First-principles data

According to r2SCAN meta-GGA, Al2B5 (space group Pmmm) (no spin) has a calculated density of 2.91 g/cc, an E_coh per atom of 5.46 eV per atom and a N(EF) of 0.14 per eV per atom.

At the SCAN level, PbMn4As2 (space group #194) shows a magnetization M of 0.00 μB/atom.

According to r2SCAN meta-GGA, In3CaGe4 (space group #13) has a calculated density of 5.66 g/cc, an energy relative to competing phases of 48 meV per atom, an E_coh per atom of 3.28 eV per atom and a N(EF) of 0.20 per eV per atom.

According to HSE06 hybrid DFT, Fe2ZnTe4 (space group #82) has a theoretical energy gap of 1.07 eV.